{"formula": "orthorhombic B4NbSc", "sg": "Pmmm, No. 47", "case": "S replacing B (SB) (site 2 of 2), 1/16 substitution", "xc": "GGA-PBE", "substitution energy E_sub [eV]": 3.8}